Computed values

Ge2H6 adsorbed on SiOCH, modeled as methylated amorphous SiO2 with 2.8 Si-CH3 and 1.4 OH per nm² (1.45 nm² cell) was studied in transition-state theory on optB88-vdW//r2SCAN+rVV10 (remark: not checked against measurements; one patch of a glass that a learned potential made; the slab may have a lower form), where its Arrhenius activation energy E_a,des for desorption of the intact molecule, T = 250 °C equals 0.50 eV, its 150 °C rate constant for desorption as the intact molecule, as log10(k/s⁻¹) equals 9.7, its 250 °C rate constant for desorption as the intact molecule, as log10(k/s⁻¹) equals 10.9, its 350 °C rate constant for desorption as the intact molecule, as log10(k/s⁻¹) equals 11.7 and its 450 °C rate constant for desorption as the intact molecule, as log10(k/s⁻¹) equals 12.2.

Within r²SCAN, non-polar orthorhombic HfO2 (space group Pbcn) doped with 3.12 cat.% Si (stress-free, one quasi-random Hf31SiO64 cell) (remark: not checked against measurements) is found to have a total energy relative to the ferroelectric orthorhombic phase (Pca21) of 4.8 meV per formula unit.

the gas-phase reaction Rh(thd)(cod) + H2 → RhH(cod) + Hthd (cod: 1,5-cyclooctadiene, thd: 2,2,6,6-tetramethyl-3,5-heptanedionato) was studied in PBE0-D3(BJ), where its modulus of the imaginary harmonic frequency of the transition structure equals 508 1/cm, its r_TS(H-H, breaking) equals 0.929 Å, its breaking Rh-O bond length in the transition state equals 2.976 Å, its interatomic distance between oxygen and hydrogen in the transition state, for the bond that forms equals 1.398 Å and its interatomic distance between rhodium and hydrogen in the transition state, for the bond that forms equals 1.708 Å.

Within r²SCAN, S_O in ordered Hf0.5Zr0.5O2 (Pc, monoclinic) (an ordered alloy, in its lowest form at each charge) (remark: not checked against measurements) is found to have a (0/+2) defect level above the top of the valence band of 1.14 eV, a rate of change with pressure of E_T − E_V for the (+2/0) level of -14 meV/GPa and a pressure coefficient of the energy separation from the (+2/0) level up to the CBM of 27 meV/GPa.

an isolated pair of neutral Kr and Cd atoms (lowest electronic state found, spin-unrestricted) was studied in scalar-relativistic r2SCAN, where its ⟨S**2⟩ at r = 0.3 Å equals 2.00, its ⟨S**2⟩ at r = 0.35 Å equals 0.00, its ⟨S**2⟩ at r = 0.4 Å equals 2.00, its ⟨S**2⟩ at r = 0.45 Å equals 6.00, its ⟨S**2⟩ at r = 0.5 Å equals 2.01 and its ⟨S**2⟩ at r = 0.6 Å equals 2.02.

An O atom (bonded to 2 In, 1 Ga and 1 Zn; 2.80 Å from the defect) at an O vacancy holding one H (charge +1; as H on metal; the missing O was bonded to 3 In and 1 Ga; nearest metals Ga at 1.9 Å, In at 2.2 Å, In at 2.4 Å, In at 2.6 Å and Ga at 3.6 Å) in InGaZnO4 in the amorphous state was studied in LAK on r2SCAN geometries (remark: such values missed their lab check; a learned potential made the glass), where its NQCC C_Q for ¹⁷O equals 4.32 MHz.

Within rev-vdW-DF2, the reaction CH* → C* + H* on Ni/Si-terminated NiSi(111) precovered with 7.8 Si per nm² (1.16 nm² cell) is found to have a C-H bond length in the transition state (breaking bond) of 1.77 Å, a ν_imag of the transition state (magnitude, slab frozen) of 1065 1/cm, a Q_ads^TS (Bader, net) of -2.46 e and a ZPE(TS) − ZPE(reactant state) of -0.17 eV.

Within scalar-relativistic PBE0, the isolated neutral Nb–La diatomic system (lowest electronic state found, head-on collision, by centre-of-mass energy) (remark: not checked against measurements) is found to have a minimum internuclear distance at a collision energy of 1 eV of 1.864 Å, a minimum internuclear distance at a collision energy of 3 eV of 1.800 Å, a minimum internuclear distance at a collision energy of 10 eV of 1.664 Å, a minimum internuclear distance at a collision energy of 30 eV of 1.478 Å, a minimum internuclear distance at a collision energy of 100 eV of 1.221 Å and a minimum internuclear distance at a collision energy of 300 eV of 0.967 Å.